Na2PtO2 (space group Immm), +1.2% biaxial strain in the (001) plane by DFT-LDA -> electron effective mass 0.87 m0
hexagonal AgInPCl (space group P6̄m2), under 2 GPa by GGA-PBE -> density of states N(E) averaged over approximately EF ± 0.2 eV 0.514 states/eV per atom, average band velocity magnitude at EF 5.295 10⁵ m/s
GaAlO3 (space group R3), +2.25% biaxial strain in the (0001) plane, other dimensions held by GGA-PBE -> average nearest-neighbor distance ⟨dNN⟩ 1.930 Å, shortest O–neighbor distance in the first coordination shell 1.899 Å, maximum first-shell O–neighbour separation r_max 2.227 Å
rhombohedral MgSn (space group R3̄m) by GGA-PBEsol -> density of states N(E) averaged over approximately EF ± 0.2 eV 0.315 states/eV per atom, average band velocity magnitude at EF 12.88 10⁵ m/s
trigonal TiIrAl (space group P3m1) by GGA-PBE -> theoretical energy gap 0.00 eV
rhombohedral silver indium sulfide (space group R3̄m) by GGA-PBEsol -> density of states N(E) averaged over approximately EF ± 0.2 eV 0.148 states/eV per atom
trigonal NbW₂ReSe₈ (space group P3m1) by GGA-PBEsol -> net spin moment 0.04 μB per atom
NaLiS2 (space group P63/mmc), +0.75% biaxial strain in the (0001) plane by GGA-PBE -> lattice strain Δd/d0 of the (0001) planes -0.337 %
trigonal Zn₅HgS₃Te₃ (space group P3m1) by Stillinger-Weber (force field) -> minimum optical phonon frequency ω_min at the Γ point (imaginary modes negative) 31.40 cm^-1
monoclinic Ca₃CrNiO₆ (space group C2/c) by r²SCAN -> maximum spin magnetic moment on a single atom 2.800 μ_B
BaAl2HfO6 (space group P4/mmm) by MACE-MPA-0 (machine-learned potential) -> ΔEf -2.97 eV atom⁻¹
monoclinic Na₄RuIrO₆ (space group C2), under uniaxial strain of +1% in the [100] direction by GGA-PBEsol -> cell length a 5.480 Å, b 9.361 Å, cell parameter along the c axis 5.566 Å, mass per unit volume 5.933 g cm⁻³, average nearest-neighbor distance ⟨dNN⟩ 2.104 Å, shortest Ir–neighbor distance in the first coordination shell 2.048 Å